the aqueous etch step in which water breaks the Si-H bond of SiGeSn (modeled as the cluster Si(SiH$_3$)(SnH$_3$)(OH)-H) (direct mechanism in pure water, no adduct, 3 extra explicit H2O) was studied in ωB97M-V/C-PCM//B3LYP-D4 (remark: this method missed its lab check; the change with temperature is unreliable), where its log10 of the Eyring rate per bond in s⁻¹ (80 °C, in pure water) equals -6.0 and its log10 of the Eyring rate per bond in s⁻¹ (160 °C, in pure water) equals -4.1.
Si on Zn's site next to a vacancy of Zn in wurtzite ZnO (P63mc) (charge +1, spin 1/2, about C1 symmetry, nucleus: O with 4 Zn at 1.97 to 1.98 Å, 3.01 Å from the atom with the most spin) was studied in DD-PBE0 on HSE06 geometries, where its isotropic ¹⁷O hyperfine coupling a equals -3.52 MHz, its axial ¹⁷O hyperfine coupling b (A∥ = a + 2b) equals -5.36 MHz, its quadrupole coupling eQVzz/h of ¹⁷O equals -0.51 MHz and its net spin on the atom (in its Voronoi cell) equals 0.029 electrons.
The reaction Hf(NMe2)4 → Hf(NMe2)3* + NMe2* (Hf(NMe2)4 = tetrakis(dimethylamido)hafnium) at a full inhibitor layer of methanethiol (bound by MeSH → CH3S* + ½ H2; 6.3 per nm²) on clean Ru(0001) surface (supercell area of 1.57 nm²) was studied in r2SCAN+rVV10 (remark: an unconfirmed saddle; the inhibitors move aside, over an unknown barrier), where its Bader charge of the reacting Ru atom at the transition state equals 0.19 e, its Bader charge of the reacting Hf atom at the transition state equals 2.38 e and its Bader charge of the reacting N atom at the transition state equals -1.11 e.
The etch step *MoCl4 + *Cl → MoCl5(g) (the Mo is an adatom, and takes Cl from the terrace) on Cl-covered Mo(110) (3.6 Cl atoms per nm² on the terrace) (cell area 1.12 nm²) was studied in r2SCAN+rVV10 (remark: the open-shell product is less sure), where its zero-point correction to the reaction energy (to the separated products) equals -0.03 eV.
Within DFT (r2SCAN), BAs (boron monoarsenide) (F$\bar{4}$3m, no. 216) (fully relaxed (111)[$\bar{1}$$\bar{1}$2] shear deformation) is found to have a strain energy (at 21% shear strain) of 251.9 meV/atom, a strain energy (at 24.5% shear strain) of 338.5 meV/atom, a strain energy (at 25.8% shear strain) of 372.9 meV/atom, a strain energy (at 28% shear strain) of 428.2 meV/atom and a strain energy (at 31.5% shear strain) of 506.2 meV/atom.
Within r2SCAN+rVV10, layered hexagonal (held flat) AlN with Ca on 8.33% of the cation sites and Si on 8.33% of the cation sites (clamped to the wurtzite phase's (0001) plane at +2% biaxial strain, one quasi-random Al40Ca4Si4N48 cell) (remark: not checked against measurements) is found to have a lattice constant a of 3.204 Å and a lattice constant c of 4.359 Å.
Aniline adsorbed on Cu$_2$O(100) with 5.6 bridging OH per 100 Å² (model for the native oxide on copper) (1.43 nm² supercell, gas pressure 10 Pa) was studied in transition-state theory on r2SCAN+rVV10 (remark: not checked against measurements), where its log10 of the equilibrium fractional coverage by the intact molecule, ignoring reactions (250 °C) equals -5.3.
Within DFT-PBEsol, Nb on Ni's site in Ni (Fm-3m) is found to have a local moment on the solute of -0.2 μB and a change in the total moment from the defect of -5.1 μB.
Within hybrid DFT (HSE06), a defect-free Si-O bonding site near the interface of an a-SiO$_2$ film on a-InGaZnO$_4$ (model 2) (0.8 Å into the amorphous SiO2 from interface 2, total charge 0, reaction: Si-O + H2O → Si-OH + H-O) (remark: one path at one site in one model; an end point may not be fully relaxed; more than one step, with one saddle converged; not checked against measurements) is found to have a forward barrier of 1.14 eV.
Within RPBE on r2SCAN geometries, aluminum diffusion via vacancies in VN (vanadium(III) nitride) (P$\bar{6}$m2, no. 187) (at a V lattice site with a paired V vacancy, rich limits bounded by the pure elements or by spontaneously forming vacancies, no competing compounds included) (remark: the same calculation in r2SCAN missed its lab check; a structure wasn't relaxed in its final electronic state; diffusion in real samples may be far faster) is found to have an activation energy of diffusion with equilibrium vacancies (V-rich) of 6.00 eV and an activation energy of diffusion with equilibrium vacancies (N-rich) of 4.05 eV.
Within r2SCAN+rVV10 on rescaled r2SCAN geometries, F at a vacancy trap on the Cu sublattice of CuAl$_2$ (copper dialuminide) (I4/mcm, no. 140) (F adjacent to 2 Al) (remark: not checked against measurements; a site further from the vacancy may bind it more) is found to have a binding energy of interstitial F to the vacancy (positive if they attract, without zero-point energy) of -0.08 eV and a binding energy of interstitial F to the vacancy (positive if they attract, with zero-point energy from r2SCAN) of -0.07 eV.
bond cleavage in isolated TaF$_2$(NH$_2$)⁻ giving TaF$_2$ + NH$_2$⁻ was studied in ωB97M-V//ωB97X-D3(BJ) (remark: not checked against measurements; a ground state's spin is unsure), where its dissociation energy at 0 K equals 4.49 eV.
Al substituted on the Si site in the B20 CoSi(001)/O-terminated low-quartz SiO$_2$(0001) coincidence interface (minimum-energy site, areal solute density 1/1.54 nm⁻², commensurate 8:7 surface cells, θ = 0°, ε(SiO$_2$) = 2.9%, 1.8%) was studied in DFT (r2SCAN) (remark: an idealized interface, with no sites tried inside the SiO2; the partner has distorted; the host has moments that may be an artifact; the interface was relaxed in a higher electronic state), where its shortest Al-O distance from the solute equals 1.70 Å, its Bader charge of the Al solute equals 2.33 e, its Hirshfeld magnetic moment of the Al solute equals 0.01 μB and its Voronoi volume of the Al solute equals 12.5 Å³.
An ordered monolayer of the alcohol C8H18O (R-OH → RO* + H*, R = octyl, H* on a surface anion) on adsorbate-free monoclinic HfO$_2$(001) surface (coverage 2.53 molecules nm⁻², 2 per surface cell) was studied in rev-vdW-DF2 (remark: not checked against measurements), where its reaction energy per molecule (from the uncoated surface and the gas, negative if favourable) equals -2.77 eV and its reaction energy per area (from the uncoated surface and the gas, negative if favourable) equals -7.0 eV/nm².
Within DFT (r2SCAN), PbTi$_2$C MAX phase is found to have a lattice constant a of 3.2154 Å and a lattice constant c of 13.9175 Å. Experimentally, it has a = 3.2, c = 13.81 Å (MAX phase).
the reaction of the OH⁻ anion with In(OH)F(H$_2$O)–OIn(OH)$_2$(H$_2$O) (model compound for In$_2$O$_3$) that cleaves the In–O linkage in water (3 extra explicit H2O, [etchant] = 1 M, hydrolysis pathway) was studied in LC-ωPBE-D3(BJ)/SMD//B3LYP-D4 (remark: this method missed its lab check; the metal has fewer neighbors than in many solids, so may react far more easily than its film; the metal may hold too few waters; ωB97M-V's barriers on metals are below measured ones; forms with a further bridge, which can be much lower, were left out), where its Gibbs energy barrier at 25 °C (largest rise from the reactants or any minimum reached first) equals 33.1 kJ/mol and its log10 of the Eyring rate per bond in s⁻¹ (25 °C, 1 mol/L of etchant) equals 7.0.
gaseous CO2 was studied in ωB97X-D3(BJ), where its dipole moment equals 0.00 D.
Mg/O co-substituted B1-Al$_{0.67}$Sc$_{0.33}$N (Mg on 8.33% of cation sites, O on 8.33% of anion sites) (fully relaxed, single Al$_{28}$Sc$_{16}$Mg$_4$N$_{44}$O$_4$ SQS) was studied in DFT (r2SCAN) (remark: not checked against measurements), where its lattice constant a equals 4.236 Å.
Within transition-state theory on rev-vdW-DF2//r2SCAN+rVV10, the reaction SiHCl3(g) + H* → SiHCl2* + HCl(g) (exchange with a surface group; the two bonds swap partners) at a surface Si atom that is rebonded to a step on H-covered Si(001)-2×1 with rebonded SB steps (surface supercell of 4.73 nm²) (remark: not checked against measurements) is found to have a log10 of the rate constant of crossing the barrier in s⁻¹ (from the adsorbed state, 800 °C) of 5.2.
gaseous FeOCl (name: chlorooxoiron) was studied in ωB97M-V//ωB97X-D3(BJ), where its Fe 3d share of the extra electron's orbital in the relaxed anion equals 100 % and its root-mean-square radius of the extra electron's orbital in the relaxed anion equals 0.8 Å.
Within RPBE, off-center H on the Si site in Mo$_3$Si (trimolybdenum silicide) (Pm$\bar{3}$n, no. 223) (remark: not checked against measurements) is found to have a formation energy relative to that of H's most stable site (extreme Mo-rich limit, where a native defect costs no energy) of 0.25 eV, a formation energy relative to that of H's most stable site (extreme Si-rich limit, where a native defect costs no energy) of 2.86 eV and a formation energy relative to that of H's most stable site (chemical potentials midway between their two extremes) of 1.56 eV.
WAl$_5$ (P6$_3$22, no. 182) was studied in LAK (remark: not checked against measurements), where its ballistic conductance per area (across the (0001) plane) equals 0.284 ×10¹⁵ S/m², its ballistic conductance per area (across the (10-10) plane) equals 0.324 ×10¹⁵ S/m², its ballistic conductance per area (across the (11-20) plane) equals 0.331 ×10¹⁵ S/m², its ballistic conductance per area (across the (10-11) plane) equals 0.311 ×10¹⁵ S/m² and its ballistic conductance per area (mean over all planes) equals 0.310 ×10¹⁵ S/m².
The reaction Al(CO)2* + 3 F* → Al vacancy + AlF3(CO)2(g) at a top Al atom (originally bonded to 5 F) on (01$\bar{1}$2) surface of α-AlF$_3$ at its pentacoordinate site (cell area 1.92 nm²) was studied in ωB97M-V//r2SCAN+rVV10 (remark: not checked against measurements; a state may be metastable), where its desorption energy of the etch product equals 3.51 eV.
Within hybrid DFT (HSE06), O occupying one N site in a stack of orthorhombic-phase Hf$_{0.5}$Zr$_{0.5}$O$_2$ between (111)-oriented TiN electrodes (6-fold Ti-coordinated site in the electrode, 1.2 Å from interface 1, 6.3×10¹³ cm⁻²) (remark: one site in one model; run without spin) is found to have a Bader charge of the O atom of -1.51 e.
Within ωB97M-V//ωB97X-D3(BJ), the gas-phase dissociative electron attachment e⁻ + TiCpBr3 → TiCpBr2⁻ + Br (remark: not checked against measurements; far from the other functionals) is found to have a thermochemical threshold energy at 0 K of 0.86 eV.
wurtzite Zn0.67Mg0.33O with Sr on 4.17% of the cation sites (stress-free, one quasi-random Zn30Mg16Sr2O48 cell) was studied in r2SCAN+rVV10, where its effective coordination number of Zn equals 4.0, its mean bond length of Zn equals 1.975 Å, its effective coordination number of Mg equals 4.0, its mean bond length of Mg equals 1.966 Å, its effective coordination number of Sr equals 4.1 and its mean bond length of Sr equals 2.318 Å.
gaseous Ga(CF3)2 (name: bis(trifluoromethyl)gallium) was studied in binary-encounter-Bethe (BEB) theory on Hartree-Fock orbitals with an ωB97M-V threshold (remark: not checked against measurements), where its electron-impact ionization rate coefficient (Maxwellian electrons, kT = 2 eV) equals 1.2e-16 m³/s, its electron-impact ionization rate coefficient (Maxwellian electrons, kT = 3 eV) equals 9.1e-16 m³/s, its electron-impact ionization rate coefficient (Maxwellian electrons, kT = 5 eV) equals 6.6e-15 m³/s and its electron-impact ionization rate coefficient (Maxwellian electrons, kT = 10 eV) equals 4.5e-14 m³/s.
The P$_{O}$ defect in InGaZnO$_4$ (indium gallium zinc oxide) (P2/m, no. 10) (Ga and Zn ordered in rows, charge 0, spin 1/2, on the O site with 2 Ga and 2 Zn at a mean 2.03 Å, about Cs symmetry, nucleus: Zn with 4 O at 1.92 to 2.04 Å and 1 P at 2.42 Å, 2.42 Å from the atom with the most spin) was studied in DD-PBE0 on HSE06 geometries (remark: this charge is never the stable one; the isotropic part lacks core polarization), where its isotropic ⁶⁷Zn hyperfine coupling a equals 18.9 MHz and its axial ⁶⁷Zn hyperfine coupling b (A∥ = a + 2b) equals 7.66 MHz.
an adatom of F on free-standing monolayer 2H-MoTe2 was studied in r2SCAN+rVV10 with spin–orbit coupling (remark: such values missed their lab check), where its transition level above valence band (+1/0) equals 0.15 eV, its transition level below conduction band (+1/0) equals 0.89 eV, its transition level relative to the vacuum level (+1/0) equals -4.79 eV, its transition level above valence band (0/-1) equals 0.37 eV, its transition level below conduction band (0/-1) equals 0.67 eV and its transition level relative to the vacuum level (0/-1) equals -4.58 eV.
the gas-phase DEA reaction PbH$_4$ + e⁻ → PbH$_3$⁻ + H was studied in B2GP-PLYP-D3(BJ)//ωB97X-D3(BJ) (remark: not checked against measurements), where its thermochemical threshold energy at 0 K equals 0.58 eV.
the gas-phase dissociative electron attachment e⁻ + InF2I → InF2⁻ + I was studied in PBE0-D3(BJ)//ωB97X-D3(BJ) (remark: not checked against measurements), where its thermochemical threshold energy at 0 K equals -0.50 eV.
perovskite SrTiO3 with 2 Sc for Ti and 1 O vacancy in 8 formula units (lowest arrangement found, stress-free, space group P1, pseudocubic axes a ≤ b ≤ c, single domain at 0 K and fixed strain) was studied in DFT-PBEsol (remark: the same calculation in r2SCAN+rVV10 missed its lab check; seems to include a switch that may be irreversible; the cell is polar, so this may be a frozen ferroelectric's response; omits the quantum motion that keeps real SrTiO3 non-polar), where its permittivity between fields of ±1 MV/cm (along b) equals 160, its polarization induced by 1 MV/cm (along b, in the stiffer sense) equals 7.34 μC/cm², its energy density stored at 1 MV/cm (along b, in the stiffer sense) equals 3.12 J/cm³, its polarization induced by 1 MV/cm (along b, in the softer sense) equals 20.76 μC/cm² and its energy density stored at 1 MV/cm (along b, in the softer sense) equals 3.10 J/cm³.